Simulation summary

## Ba3Mg6CuAg2In3 (Fmm2)
DFT-r2SCAN results
mean density of states in a window of roughly ±0.4 eV centred on E_F: 0.596 states/eV per atom

## Mg-Ir-Zn compound Mg3IrZn8 (P3m1, no. 156), Ag replacing Mg (next to 4 Mg and 12 Zn), 1 in 9
vdW-DF results
mean density of states in a window of roughly ±0.4 eV centred on E_F: 0.236 states/eV per atom

## Sc-Pd-Cu compound Sc2PdCu (P4/mmm, no. 123), neutral Sc vacancy defect, 32-atom cell
DFT-r2SCAN results
mean density of states in a window of roughly ±0.4 eV centred on E_F: 0.670 states/eV per atom

## Ta-Nb-Pt compound Ta3Nb2Pt (Cmmm, no. 65)
DFT-r2SCAN results
mean density of states in a window of roughly ±0.4 eV centred on E_F: 0.759 states/eV per atom

## Zr2Nb (P4/nmm), neutral Nb vacancy, 24-atom cell
DFT-PBEsol results
mean density of states in a window of roughly ±0.4 eV centred on E_F: 1.389 states/eV per atom

## Mo-Pt compound MoPt3 (Pmmm, no. 47), Ni replacing Pt (next to 4 Mo and 8 Pt), 16.7% Ni
r2SCAN+rVV10+SOC results
mean density of states in a window of roughly ±0.4 eV centred on E_F: 0.822 states/eV per atom

## lanthanum zirconium nickel boride LaZrNi8B2 (P6/mmm, no. 191), neutral La on the Ni site (6-fold site), 36-atom cell
rev-vdW-DF2 results
mean density of states in a window of roughly ±0.4 eV centred on E_F: 0.575 states/eV per atom

## platinum palladium selenide PtPd3Se8 (C2/m, no. 12), neutral Se self-interstitial, 36-atom cell
DFT-r2SCAN results
mean density of states in a window of roughly ±0.4 eV centred on E_F: 0.371 states/eV per atom

## Ba6Sr2Mg (Cm)
DFT-PBEsol results
mean density of states in a window of roughly ±0.4 eV centred on E_F: 1.369 states/eV per atom
formation energy referenced to the I4/mmm phases of Ba8Mg and Sr8Mg: 1.075 meV atom⁻¹

## MnNi3 (P63/mmc), Co substituting for Mn, 1 in 6
r2SCAN+rVV10 results
mean density of states in a window of roughly ±0.4 eV centred on E_F: 0.673 states/eV per atom
spin polarization near the Fermi level: -48.19 %
total spin magnetic moment of the cell: 32.54 Bohr magnetons
maximum site-projected spin moment: 3.621 Bohr magnetons

## titanium silicide Ti5Si4 (P41212, no. 92), Sb replacing Si (site 2 of 2), 1 in 16
DFT-HSE06 results
mean density of states in a window of roughly ±0.4 eV centred on E_F: 0.425 states/eV per atom

## TiPd9Te2 (P4/mmm), neutral Te vacancy, 24-atom cell
DFT-PBEsol results
mean density of states in a window of roughly ±0.4 eV centred on E_F: 0.806 states/eV per atom